| formula | symmetry | case | method | remark | result |
|---|---|---|---|---|---|
| Si-I | - | yttrium substitutional, charge 0, spin 1/2, about C1 symmetry, nucleus: Si with 4 Si at 2.36 to 2.37 Å, 3.07 Å from the atom with the most spin, mean of 2 alike | HSE06 | sensitive to the k-mesh; the isotropic part lacks core polarization | eigenvalue of A(²⁹Si) closest to zero -29.7 MHz; ²⁹Si principal hyperfine coupling constant (intermediate in magnitude) -31.7 MHz; silicon-29 hyperfine interaction along the principal axis of strongest coupling -35.7 MHz |
| single Nb atom on freestanding pristine graphene | - | - | rev-vdW-DF2 on r2SCAN+rVV10 geometries | the same calculation in r2SCAN+rVV10 missed its lab check | maximum binding energy over all sites, relative to the free atom (positive = bound) 1.47 eV; saddle-point energy for passing through, measured from the free-atom limit 4.75 eV |
| decomposition Ti(CH3)Cl* → Ti(CH3)* + Cl* over Al-terminated γ-TiAl(110) | - | - | optB88-vdW//rev-vdW-DF2 | this method puts whole depositions too far uphill | reaction energy at infinite separation of the adsorbed species 0.92 eV |
| bare Co(0001) | - | reaction Ru(EtCp)2 → Ru(EtCp)* + EtCp* (Ru(EtCp)2 = bis(ethylcyclopentadienyl)ruthenium) at a full inhibitor layer of aniline (bound by aniline → C6H6N* + ½ H2; 2.0 per nm²), less one molecule per cell,, 1.47 nm² cell, gas at 10 Pa | transition-state theory on r2SCAN+rVV10 | not checked against measurements; from a constrained structure, not a true saddle; the top may be a constrained point on the way into the layer; with estimated vibrations | log10 of the attempt frequency for reaction from the adsorbed state in s⁻¹ at 250 °C 13.1; log10 of the rate constant from the adsorbed state in s⁻¹ at 250 °C 6.6 |
| hydroxylated m-ZrO2(-111) (4.5 bridging OH nm⁻²) | - | reaction O-Hf(NMe2)3* + H2O → O-Hf(NMe2)2(OH)* + HNMe2 (co-reactant's ligand exchange; following O-H* + Hf(NMe2)4 → O-Hf(NMe2)3* + HNMe2; the grafted Hf is bonded to two O of the surface), 1.33 nm² supercell | RPBE//r2SCAN+rVV10 | not checked against measurements | ΔE_ads before reaction (negative if bound) -0.55 eV; ΔE_rxn from the separated reactants to the separated products -0.91 eV; reaction energy from separated reactants to separated products, best site found -1.42 eV; E_rxn with the gaseous product still adsorbed, relative to the separated reactants -0.26 eV; energy of desorption of the gaseous product -0.66 eV |
| gas-phase reaction Al(CH3CH(CH2)CH3)2(Me-amd) → Al(CH3CH(CH2)CH2)(Me-amd) + CH3CH(CH3)CH3 | - | Me-amd: N,N'-dimethylacetamidinate | ωB97M-V//PBE0-D3(BJ) | not checked against measurements | ΔrH(298 K) 93.9 kJ/mol |
| Ni2Si | #62 | Si excess of 0.2 at.% | RPBE + dilute-defect thermodynamics | the same calculation in r2SCAN missed its lab check on diffusion in compounds; a lower path may exist | effective activation energy for Si vacancy-mediated diffusion along the a axis at 300 °C (formation + migration) 4.35 eV; effective activation energy for diffusion along a via the Ni antisite-vacancy pair at 300 °C (formation + migration) 7.60 eV; total effective activation energy along a for diffusion by vacancy pairs (divacancies) at 300 °C, formation plus migration 3.26 eV |
| unsupported (001) nanosheet comprising 6 cationic layers of antipolar Pbca-Hf0.5Zr0.5O2 | - | -3% equibiaxial strain, adsorbate-free, plane-by-plane Hf/Zr alternation, hkl relative to a 10.0 × 5.2 × 5.1 Å cell | r2SCAN+rVV10 | not checked against measurements; the k-mesh can miss a band edge | mean electron affinity χ of the two faces, referenced to the bulk conduction band minimum 2.67 eV |
| O-covered TiN(100) at a coverage of 5.6 O atoms/nm², starting from the clean surface | - | reaction H2O(g) → O(surface) + H2(g), 0.71 nm² supercell | RPBE//r2SCAN+rVV10 | not checked against measurements; a rebuilt layer, which a real surface needn't reach | average reaction energy from zero to this coverage -0.57 eV |
| reaction Ru(cod)(CO)3* + O* → Ru(CO)3* + cyclo[CH(O)CH2CH2CHCHCH2CH2CH]* on Ru(0001) | - | cod: 1,5-cyclooctadiene | harmonic transition-state theory on rev-vdW-DF2 | this method missed its lab check on barriers; a ligand is bound by another atom than usual; the barrier may be too low, as DFT didn't follow the whole path; a much lower path may exist; only an estimate, as no saddle converged | log10 of the forward rate constant in s⁻¹ at 200 °C, per site at unit coverages -26.3; log10 of the forward rate constant in s⁻¹ at 300 °C, per site at unit coverages -19.3; log10 of the forward rate constant in s⁻¹ at 400 °C, per site at unit coverages -14.3 |
| aqueous species CuF3(OH)²⁻ | - | square planar, doublet | ωB97M-V/SMD//B3LYP-D4 with no outer waters | - | net atomic charge of copper from intrinsic atomic orbitals 1.44 e; mean IAO ligand charge ⟨q(F)⟩ -0.87 e; IAO partial charge of the OH ligand -0.83 e; most positive IAO partial charge among the hydrogen atoms 0.358 e; Cu spin population 0.74 |
| cobalt cluster (n = 4) on a bare GaN(10-10) substrate | - | most stable flat-lying geometry | r2SCAN+rVV10 | the flat form isn't level | r_min(Co-Co) within the cluster 2.26 Å; min. distance to a surface nitrogen atom 1.94 Å; cluster charge by Bader (QTAIM) partitioning 0.96 e; ms of the cluster (Hirshfeld, net) 7.9 Bohr magnetons; adhesion energy relative to the free cluster frozen in its supported geometry (positive = bound) 7.45 eV |
| amorphous In-Ga-Zn oxide (In:Ga:Zn = 4:2:3) | - | O atom (bonded to 1 In, 1 Ga and 1 Zn; 2.80 Å from the defect) at an O vacancy holding one H (charge +1; as H on metal; the missing O was bonded to 2 In and 2 Ga; nearest metals Ga at 1.8 Å, Ga at 2.1 Å, In at 2.5 Å, In at 2.5 Å and Zn at 3.2 Å) | HSE06 on r2SCAN geometries | such values missed their lab check; a learned potential made the glass | ¹⁷O NMR quadrupolar coupling parameter C_Q 5.22 MHz |
| SrAg2Si2 | #139 | - | RPBE + Boltzmann transport | the same calculation in r2SCAN missed its lab check | λa at 295 K, electron mean free path from (ρλ)_a/ρph,a 13.4 nm; phonon-limited electron mean free path at 295 K along the c axis, calculated as ρλ divided by the phonon-limited resistivity 15.4 nm; current-weighted average electronic mean free path in the a direction at 295 K 14.1 nm; current-weighted electron MFP along c at 295 K 15.3 nm |
| Ag | #225 | F bound to a monovacancy, exposed to F2 gas at 1 bar, equilibrium vacancy population, compound formation suppressed | PBEsol on rescaled r2SCAN geometries | not checked against measurements; it has a very soft mode at the vacancy, so its vibrations are rough; beyond the dilute limit, so only a formal value | base-10 logarithm of the solid solubility of fluorine at 100 °C in atoms per matrix atom 15.6; base-10 logarithm of the solid solubility of fluorine at 400 °C in atoms per matrix atom 8.0; base-10 logarithm of the solid solubility of fluorine at 800 °C in atoms per matrix atom 4.6 |
| porous OSG (SiCOH) with CH3/Si = 2/3 (Si27C18O45H54 cell) | - | one Ar atom, transition state at a single cell's bottleneck: centre to nearest atom of the empty glass 2.94 Å, shortest guest–glass separation Ar···H 2.98 Å | r2SCAN+rVV10 | the glass is a bond-switching model | net atomic charge on Ar (Bader) 0.00 e; largest single-atom displacement of the glass network 0.10 Å; host strain energy 0.00 eV |